Q: What does r2SCAN meta-GGA give for HfIrCuAl (F-43m)?
A: The average volume per atom is 15.3 A^3/atom.

Q: What does PET-MAD-S 1.6+D3(BJ) (machine-learned potential) give for BiRhBr6 (C2)?
A: The average volume per atom is 30.6 A^3/atom.

Task: estimate the PET-OMAD-S (machine-learned potential) result for K5AuIBr3 (Cm).
Answer: average volume per atom 36.9 A^3/atom

Task: estimate the GGA-PBEsol result for Ge3SnC4 (Pm).
Answer: average volume per atom 14.0 A^3/atom

Q: What does PET-OMAD-S (machine-learned potential) give for TaTi2Al4 (I4/mmm)?
A: The average volume per atom is 15.9 A^3/atom.

Task: estimate the GGA-PBEsol result for Sc2SeI4 (I4/mmm).
Answer: average volume per atom 28.5 A^3/atom

Q: What does r2SCAN meta-GGA give for Tl2SiSe3 (P-1)?
A: The average volume per atom is 30.0 A^3/atom.

Task: estimate the DFT-LDA result for MgPd2Al (Fm-3m).
Answer: average volume per atom 14.2 A^3/atom

Task: estimate the r2SCAN meta-GGA result for HfV2N (P4/nmm).
Answer: average volume per atom 12.7 A^3/atom

Task: estimate the DFT-LDA result for Ag2HgGeS3Te (Cm) (+3% biaxial strain in the (001) plane).
Answer: average volume per atom 23.8 A^3/atom

Q: What does DFT-LDA give for GeBiTe2Se (C2)?
A: The average volume per atom is 30.1 A^3/atom.

Task: estimate the r2SCAN meta-GGA result for Ir2PtZn4 (Cmmm).
Answer: average volume per atom 15.0 A^3/atom